{"formula": "monoclinic Zn4Sn3SiP8", "sg": "C2", "xc": "HSE", "calculated electronic band gap [eV]": 1.98}
{"formula": "monoclinic BaWN3(010) slab", "sg": "C2/m", "case": "5.8 Å film", "xc": "GGA-PBEsol", "calculated electronic band gap [eV]": 0.73}
{"formula": "cubic TiVMoCo(110) slab", "sg": "F-43m", "case": "10.5 Å film", "xc": "HSE", "calculated electronic band gap [eV]": 0.00}
{"formula": "orthorhombic Hf2WTiO8(100) slab", "sg": "Imm2", "case": "10.0 Å film", "xc": "r²SCAN", "calculated electronic band gap [eV]": 0.00}
{"formula": "orthorhombic BaSn2O3(001) slab", "sg": "Imma", "case": "5.1 Å film", "xc": "HSE12", "calculated electronic band gap [eV]": 2.37}
{"formula": "monoclinic Nb2Mo2WAl", "sg": "Cm", "xc": "HSE12s", "calculated electronic band gap [eV]": 0.00}
{"formula": "trigonal SrSn2Se3(10-10) slab", "sg": "P-3m1", "case": "3.7 Å film", "xc": "GW (G0W0 from r2SCAN)", "calculated electronic band gap [eV]": 2.13}
{"formula": "rhombohedral LaNiCuGa", "sg": "R3m", "xc": "r²SCAN", "calculated electronic band gap [eV]": 0.00}
{"formula": "tetragonal TaNbMoMn(110) slab", "sg": "P4mm", "case": "6.6 Å film", "xc": "HISS", "calculated electronic band gap [eV]": 0.00}
{"formula": "triclinic AuAlClBr3", "sg": "P1", "case": "nanosheet, 2 layers", "xc": "HSE06+D3", "calculated electronic band gap [eV]": 3.94}
{"formula": "tetragonal IrIn2(101) slab", "sg": "I4/mcm", "case": "8.5 Å film", "xc": "HSE03+SOC", "calculated electronic band gap [eV]": 0.00}
{"formula": "monoclinic CoAgCu(001) slab", "sg": "C2/m", "case": "13.5 Å film", "xc": "HSE", "calculated electronic band gap [eV]": 0.00}
{"formula": "tetragonal manganese monoboride", "sg": "I4_1/amd", "experiment": "MnB (Pnma): band gap = 0 eV (a metal, no gap)", "xc": "PBEsol+DMFT", "calculated electronic band gap [eV]": 0.00}
{"formula": "Ti2Se5S", "sg": "Pm", "xc": "GFN1-xTB (tight binding)", "calculated electronic band gap [eV]": 0.00}
{"formula": "trigonal In2Al2NP3(11-20) slab", "sg": "P3m1", "case": "7.7 Å film", "xc": "mTASK", "calculated electronic band gap [eV]": 2.19}
{"formula": "stannite Cu2HgGeTe4", "sg": "I-42m", "xc": "HSE", "calculated electronic band gap [eV]": 0.36}
{"formula": "trigonal KCaSbI6(11-20) slab", "sg": "P312", "case": "15.7 Å film", "xc": "HSE", "calculated electronic band gap [eV]": 3.02}
{"formula": "trigonal Y3GeTe2", "sg": "P-3m1", "xc": "HSE", "calculated electronic band gap [eV]": 0.00}
{"formula": "HgPb2Br4", "sg": "C2/m", "xc": "HSE", "calculated electronic band gap [eV]": 2.08}
{"formula": "trigonal AgLuTe2", "sg": "P-3m1", "xc": "r²SCAN", "calculated electronic band gap [eV]": 0.98}
{"formula": "orthorhombic Ti3S(010) slab", "sg": "Cmcm", "case": "9.2 Å film", "experiment": "bulk Ti3S (phase not stated): band gap = 0 eV (metallic, no gap)", "xc": "HSE", "calculated electronic band gap [eV]": 0.00}
{"formula": "orthorhombic Li2BeGe", "sg": "Imm2", "xc": "WC", "calculated electronic band gap [eV]": 0.20}
{"formula": "tetragonal WRu3Si2(101) slab", "sg": "P4/mmm", "case": "11.0 Å film", "xc": "HSE", "calculated electronic band gap [eV]": 0.00}
{"formula": "orthorhombic TiTaW4", "sg": "Cmmm", "xc": "TM", "calculated electronic band gap [eV]": 0.00}
{"formula": "monoclinic Hf2NbTe6", "sg": "C2/m", "case": "nanosheet, 2 layers", "xc": "rVV10", "calculated electronic band gap [eV]": 0.00}
{"formula": "MgCN2", "sg": "Pnma", "xc": "r²SCAN", "calculated electronic band gap [eV]": 4.91}
{"formula": "tetragonal iron indium selenide(101) slab", "sg": "I-42m", "case": "5.1 Å film", "xc": "HSE", "calculated electronic band gap [eV]": 1.98}
{"formula": "tetragonal ordered Mg1.5Zn0.5In(110) slab", "sg": "P4/mmm", "case": "4.4 Å film", "xc": "r²SCAN", "calculated electronic band gap [eV]": 0.00}
{"formula": "monoclinic Y2CoSi2", "sg": "C2/m", "xc": "HSE12", "calculated electronic band gap [eV]": 0.00}
{"formula": "orthorhombic RaMg2S3", "sg": "Immm", "xc": "HISS", "calculated electronic band gap [eV]": 3.53}
{"formula": "monoclinic VCr6", "sg": "C2/m", "xc": "BEEF-vdW", "calculated electronic band gap [eV]": 0.00}
{"formula": "hexagonal VRu3(0001) slab", "sg": "P6_3/mmc", "case": "4.2 Å film", "xc": "GGA-PBEsol", "calculated electronic band gap [eV]": 0.00}